Calculated properties

With r2SCAN+D3(BJ), we obtain for Sn substituting for Nb (site 2 of 5) in TiNb5Al2C4 (P3m1) (1 in 20) a substitution energy E_sub of 4.13 eV.
Calculations on the Bi_{S} defect in Zn3MgS4 (P-43m) (1 in 16) with LAK (remark: doubtful: it includes the strain energy of another functional's geometry) yield a substitution energy E_sub of 4.41 eV.
Calculations on the Cd_{Fe} defect in FeCaSbO5 (C2/c) (1 in 4) with r²SCAN yield a substitution energy E_sub of 3.00 eV.
With r²SCAN, we obtain for Pb substituting for In (4-fold site) in In2Ga2N3As (R3m) (1 in 8) a substitution energy E_sub of 2.21 eV.
Calculations on the Bi_{V} defect (site 2 of 2) in V2Mo2S3Se5 (Pm) (1 in 4) with BEEF-vdW (remark: doubtful: it includes the strain energy of another functional's geometry) yield a substitution energy E_sub of 4.56 eV.
Calculations on Se substituting for O (site 2 of 3) in Sn5O6 (P21/c) (1 in 24) with r2SCAN+rVV10 yield a substitution energy E_sub of 3.39 eV.
With r²SCAN, we obtain for the Ca_{Y} defect (14-fold site) in Ir3Y5 (P63/mcm) (1 in 20) a substitution energy E_sub of 0.64 eV.
Calculations on the Si_{Ga} defect (site 3 of 4) in Al3Ga4N5P2 (Cm) (1 in 8) with mBEEF (remark: doubtful: it includes the strain energy of another functional's geometry) yield a substitution energy E_sub of 0.39 eV.
With rev-vdW-DF2, we obtain for the Bi_{As} defect in zinc-blende AlAs (1 in 27) a substitution energy E_sub of 1.60 eV.
With r²SCAN, we obtain for W substituting for Mo in MoNi5 (P-62m) (1 in 6) a substitution energy E_sub of -0.10 eV.
Calculations on the N_{C} defect in γ-MoC (1 in 18) with MS-PBEl (remark: doubtful: it includes the strain energy of another functional's geometry) yield a substitution energy E_sub of -1.05 eV.
Calculations on the Zr_{Bi} defect in Bi2PtNiO8 (P2/m) (1 in 4) with PBEsol (remark: doubtful: the cells may be in different spin or electronic states, so their differences needn't come from the stated change) yield a substitution energy E_sub of -6.88 eV.
Calculations on the Nb_{U} defect in Fe2UP2 (I4/mmm) (1 in 5) with SevenNet-l3i5 (machine-learned potential) yield a substitution energy E_sub of 0.74 eV.
Calculations on V substituting for Nb in NbAs2 (C2/m) (1 in 16) with MS1 (remark: doubtful: it includes the strain energy of another functional's geometry) yield a substitution energy E_sub of 0.57 eV.
Calculations on the Ga_{Mg} defect (site 2 of 5) in SnInMg14 (P4/mmm) (1 in 28) with GAM yield a substitution energy E_sub of -0.30 eV.
With PBEsol, we obtain for S substituting for P in Mg2Si2PAs3 (C2) (1 in 4) a substitution energy E_sub of 0.19 eV.